Simulation summary

- substitutional H on an O site (H_O) in amorphous InGaZnO₄ quenched at 270 K/ps, charge 0, with H bonded to Ga at 1.59 Å, Ga at 1.74 Å, and 2.39 Å from the nearest O: r²SCAN (remark: a learned potential made the glass) Bader charge of H -0.43 e
- reaction IrCl3* + Si* → IrCl2* + SiCl* on Si-terminated IrSi(011) (axes b < a < c): RPBE//rev-vdW-DF2 (remark: a bond is so stretched that an adsorbate may be little more than its pieces; the surface itself rearranges; a lower path, on which other bonds change too, may exist; the path may not begin at the reactant's pose) activation barrier from the separately adsorbed reactants 0.10 eV
- β-Si3N4(0001) with 6.0 NH2 and 6.0 NH per nm², etch step (*N)2(*NH)SiF + H2S(g) → (*N)2SiF(SH)···*NH2 (H2S adding across the Si-N back bond (to *NH)), 1.50 nm² cell: rev-vdW-DF2//r²SCAN+rVV10 (remark: not checked against measurements) adsorption energy before reaction (negative if bound) -0.28 eV, reaction energy (from the separated reactants to the product) 0.96 eV
- Mg-doped wurtzite ZnO with Mg on 66.7% of cation sites, (0001) film at -2% biaxial strain, one quasi-random Mg32Zn16O48 cell, uniform polarization reversal through the layered hexagonal structure: HSE06 on r²SCAN+rVV10 geometries (remark: not checked against measurements) switching barrier 302.8 meV per formula unit
- one tin atom replacing a host atom 1.9 Å beneath the (0001) face of ferromagnetic cobalt: BEEF-vdW on rescaled rev-vdW-DF2 geometries (remark: the same calculation in rev-vdW-DF2 missed its lab check on pure metals) substitution energy (Sn taken from solid α-Sn, Co returned to ferromagnetic solid Co) 1.05 eV, segregation energy (from the like site 4.0 Å deep, negative if this site is favored) 0.20 eV
- bare Ru(0001), O atom (in CHO2; bonded to H and C) of reacted HCOOH (split into CHO2 (on Ru) and H (on Ru)), coverage 0.99 per nm²: PBEsol ΔSCF on r²SCAN+rVV10 geometries (remark: other products may be lower) core-level O 1s binding energy (from the Fermi level, calibrated to one measured line) 533.19 eV
- amorphous multicomponent oxide with In, Ga and Zn cations in a mole ratio of 1:1:2, O atom (bonded to 1 In, 1 Ga and 1 Zn; 2.90 Å from the defect) at an O vacancy (charge 0; the missing O was bonded to 1 In and 2 Ga; nearest metals Ga at 1.5 Å, Ga at 1.6 Å, In at 2.3 Å, Zn at 3.1 Å and Ga at 3.4 Å): HSE06 on r²SCAN geometries (remark: such values missed their lab check; a learned potential made the glass) quadrupole coupling C_Q of ¹⁷O 5.27 MHz
- IrSn2 (Fm-3m), r2SCAN structure: r²SCAN + spin-orbit coupling product ρλ of resistivity and mean free path (constant mean free path) 12.8 ×10⁻¹⁶ Ω m²
- freestanding (001)-oriented ZrO₂ thin film 2 cation layers thick, cut from the ferroelectric orthorhombic Pca2_1 phase, polar axis c, in-plane lattice relaxed, with areas as cut, bare, faces named by its polarization as cut: r²SCAN+rVV10 (remark: not checked against measurements; the film left that phase as it relaxed, and what it became depends on the search) mean bond length of O bound to 2 cations (at the polarization's negative face) 1.96 Å, mean Bader charge of O bound to 2 cations (at the polarization's negative face) -1.23 e, mean bond length of O bound to 4 cations (at the polarization's negative face) 2.23 Å, mean Bader charge of O bound to 4 cations (at the polarization's negative face) -1.38 e
- wurtzite CdS, P at the Cd position (PCd): HSE transition level above valence band (+3/+1) 0.89 eV, transition level below conduction band (+3/+1) 1.34 eV
- α-quartz SiO2 (P3221), P on O's site, net spin 0 μB at charge +5 and 1 μB at charge +4: DD-r²SCAN (remark: it has rearranged away from the named sites; an unsure charge correction; such values missed their lab check) vertical emission energy if radiative (electron capture at charge +5) 4.57 eV, vertical photoionization energy (electron release from charge +4) 9.76 eV, vertical emission energy if radiative (hole capture at charge +4) 0.82 eV, vertical photoionization energy (hole release from charge +5) 6.01 eV
- atomic O adsorbed on 4H-SiC(0001), with one H on each top Si atom, coverage 1.02 per nm²: r²SCAN+rVV10 (remark: at best metastable, as a reacted form is lower in r2SCAN+rVV10; a bond of the surface opens) deformation energy of the surface 2.68 eV, interaction energy of the deformed adsorbate and surface -5.97 eV, nonlocal dispersion term of the adsorption energy -0.09 eV, zero-point energy change on adsorption 0.10 eV, highest harmonic wavenumber of the adsorbate 1060 cm-1
- Si(OH)₃-SiH₃ + HF + AcOH (aqueous Si–Si cleavage, Si cluster model), 3 further explicit waters, etchant at 1 mol/L, its parts already together, associative path: r²SCAN-D4/SMD//B3LYP-D4 (remark: this method missed its lab check) Gibbs energy of the reactant complex relative to the separated reactants (25 °C) 10.0 kJ/mol, Gibbs energy of the first transition state relative to the separated reactants (Si-F forms, 25 °C) 43.0 kJ/mol, Gibbs energy of the intermediate relative to the separated reactants (adduct, 25 °C) 31.1 kJ/mol, Gibbs energy of the second transition state relative to the separated reactants (Si-Si breaks and H transfer, 25 °C) 67.2 kJ/mol, Gibbs energy of the product complex relative to the separated reactants (25 °C) -114.7 kJ/mol
- bixbyite In₂O₃ (Ia3̄), interstitial Au (Auᵢ): r²SCAN Bader charge of the Au atom (defect charge +4) 1.14 e, Bader charge of the Au atom (defect charge +2) 0.62 e, Bader charge of the Au atom (defect charge +1) 0.37 e
- gas-phase dissociative ionization e⁻ + Mo(NtBu)Cl → MoCl + NtBu⁺ (rearranged) + 2 e⁻: r²SCAN-D4//ωB97X-D3(BJ) (remark: not checked against measurements) thermochemical threshold energy at 0 K 10.46 eV
- La- and Nb-codoped o-HfO₂ (Pca2₁), La at 6.25% and Nb at 6.25% of the cation sublattice, (001) film at +2% biaxial strain, one quasi-random Hf28La2Nb2O64 cell: r²SCAN+rVV10 (remark: not checked against measurements) lattice constant a 5.362 Å, lattice constant b 5.160 Å, lattice constant c 5.024 Å
- amorphous multicomponent oxide with In, Ga and Zn cations in a mole ratio of 1:3:6, O atom (bonded to 1 In and 2 Zn; 2.76 Å from the defect) at an O vacancy holding one H (charge -1; as H on metal; the missing O was bonded to 1 In, 2 Ga and 1 Zn; nearest metals Ga at 1.7 Å, Ga at 1.7 Å, Zn at 1.9 Å, In at 2.6 Å and Ga at 3.2 Å): r²SCAN (remark: not checked against measurements; a learned potential made the glass; metals trap two of the electrons, and in HSE06 such forms are almost never as stable as charge +1; without the cell's charged background, about 0.2 eV higher per unit of positive charge; with the core hole its sign may differ) initial-state O 1s binding-energy shift (relative to its element's mean in the defect-free film) -0.46 eV, initial-state O 1s binding-energy shift (relative to the same atom without the defect) 0.15 eV
- gas-phase reaction Al(dmap)I2 → Al(dmap)I + I, dmap: 1-dimethylamino-2-propoxide: r²SCAN-D4//PBE0-D3(BJ) (remark: not checked against measurements) reaction enthalpy at 298 K 351.9 kJ/mol
- gas-phase reaction SiBr(CH3)3 → C2H6 + SiBrCH3: PBE0-D3(BJ) (remark: not checked against measurements) reaction enthalpy at 298 K 250.9 kJ/mol, reaction entropy at 298 K and 1 bar 162 J/(mol K)
- W_Sc substitution at the Σ5 (210)[001] STGB in Cu3Au-type Al₃Sc, 2.68 solute atoms per nm²: r²SCAN + Landauer transport (remark: this method missed its lab check on pure metals' clean boundaries; may not be converged) specific resistance added to the clean boundary's 0.67 fΩ m², specific resistance 2.20 fΩ m², mean electron reflection probability 55.9 %, Landauer conductance per area 0.2539 ×10¹⁵ S/m²
- oxidation of the Si–H bond in the SiGe cluster model SiH(GeH₃)₂–H by H₂O₂ in aqueous solution, 3 further explicit waters, etchant at 1 mol/L, an alternative to the lowest path found, one-step oxidation: PBE0-D3(BJ)/SMD//B3LYP-D4 (remark: this method missed its lab check; a closed shell was kept, though an open one is lower) Gibbs energy barrier at 25 °C (largest rise from the reactants or any minimum reached first) 144.1 kJ/mol
- interstitial O in a non-crystalline In-Ga-Zn mixed oxide (In:Ga:Zn = 2:1:2 by moles of metal), at a site where it rests at charge 0 as a peroxide ion, with O bonded to Zn at 1.95 Å, In at 2.14 Å, and O bonded to In at 2.17 Å, In at 2.34 Å: DD-PBE0 (remark: a learned potential made the glass; not checked against measurements, and a related check on crystals missed; a single hole may be bound too weakly; one site in one model) effective correlation energy U -0.94 eV
- aqueous half-reaction [AsO(OH)3] + 2 H⁺ + 2 e⁻ ⇌ [As(OH)3] + H2O: ωB97M-V/SMD//B3LYP-D4 with 12 explicit outer waters (remark: the method's mean absolute error on like measurements is 0.19 V; a structure keeps a stray imaginary mode) standard reduction potential vs SHE 0.44 V
- gaseous InCl(OMe)⁺, singlet, cation of: chloro(methoxo)indium: ωB97X-D3(BJ) zero-point energy 1.173 eV, lowest harmonic wavenumber 78 cm-1, highest harmonic wavenumber 3184 cm-1